At the HSE06 level, monoclinic BaNbO6Ta (space group #8) shows a calculated band gap of 5.17 eV. At the GGA-PBEsol level, cubic Ir2S4Zn (space group #227) shows a calculated band gap of 0.88 eV. At the HSE06 level, CuO (space group P42/mmc) (+2.4% uniaxial strain along [001]) shows a calculated band gap of 0.00 eV. At the DD-r²SCANH level, sinoite (disilicon dinitride oxide) (ε_biax = -0.8% in the (100) plane) shows a calculated band gap of 8.24 eV. According to TASK, trigonal S3Sb2Y4 (space group #164) (with the lattice vectors of Bi4Sb2S3) has a calculated band gap of 0.60 eV. According to HISS, orthorhombic Al3B2P5 (space group #44) has a calculated band gap of 1.58 eV. At the HSE06 level, orthorhombic Ga2SrY (space group #38) (with the lattice vectors of SrCaGa2) shows a calculated band gap of 0.00 eV. At the MGGAC level, monoclinic ordered AlSI0.5Br0.5 (space group #8) (sheared by +2.4% between the [010] and [100] axes) shows a calculated band gap of 2.88 eV. According to HSE06, rhombohedral Al2N7Sc5 (space group #166) (ε_biax = +0.5% in the (0001) plane) has a calculated band gap of 1.31 eV. At the r²SCAN+rVV10 level, Ca2HfZrSbP3 (space group Pm) (at 1 GPa) shows a calculated band gap of 0.00 eV. According to HSE06, cubic CTaZr3 (space group #221) (with the lattice vectors of Ti3TaC) has a calculated band gap of 0.00 eV. At the GGA-PBEsol level, tetragonal CuLiNaPS4 (space group #82) (+1.6% biaxial strain in (001), no Poisson relaxation) shows a calculated band gap of 1.91 eV. At the HSE06 level, trigonal SSe3WZr (space group #156) shows a calculated band gap of 0.00 eV. According to MS1, Al4PAs2Sb (space group Pmm2) has a calculated band gap of 1.14 eV. According to HSE06, orthorhombic sodium diselenide (space group #71) has a calculated band gap of 0.00 eV. According to HSEsol, cubic GaMnRh2 (space group #225) has a calculated band gap of 0.00 eV. According to r²SCAN0, tetragonal GeSi4Sn (space group #119) has a calculated band gap of 1.61 eV. According to HISS+SOC, rhombohedral ordered Si1.5Ge1.5N4 (space group #166) (with the lattice vectors of Zr3Si3N8) has a calculated band gap of 3.05 eV. At the DD-PBE0 level, AlGaTe5 (space group I-4) shows a calculated band gap of 1.68 eV. According to PBEsol+D3, monoclinic As3B2In2P (space group #8) has a calculated band gap of 0.00 eV. At the TASK level, PtS2 (space group Fd-3m) shows a calculated band gap of 1.82 eV. As measured, PtS2 (P-3m1) has a band gap of 0.95 eV (layer-type structure). According to HSE06, orthorhombic hafnium germanate (space group #65) (at a pressure of 5 GPa) has a calculated band gap of 3.50 eV. According to HSE06, tetragonal O2Sb2Se (space group #139) has a calculated band gap of 0.54 eV. According to HSE06, orthorhombic HfNNb (space group #65) has a calculated band gap of 0.00 eV. According to r²SCAN, zinc-blende ZnSe (ε_biax = +1% in the (110) plane) has a calculated band gap of 1.75 eV. In the lab, unstrained ZnSe (F-43m) shows a band gap of 2.6 eV (0 K). According to PBEsol+SOC, hexagonal AuInTi (space group #194) has a calculated band gap of 0.00 eV. At the HSE06 level, tetragonal ClF5Pb2 (space group #107) shows a calculated band gap of 3.33 eV. At the DD-r²SCANH level, rhombohedral ordered In0.5Al0.5P0.75As0.25 (space group #160) (ε_biax = +3% in the (0001) plane) shows a calculated band gap of 1.78 eV. At the HSE06 level, BeCdSSe (space group Pmm2) shows a calculated band gap of 2.54 eV. At the LDA level, LuCo2BGe (space group I4mm) (on the lattice of LaCo2BGe) shows a calculated band gap of 0.00 eV. At the PBE0 level, rhombohedral ordered Rb0.5K0.5Se3At (space group #146) shows a calculated band gap of 2.87 eV. According to HSE06, cubic Mo3Rh (space group #223) (with the lattice vectors of Nb3Rh) has a calculated band gap of 0.00 eV.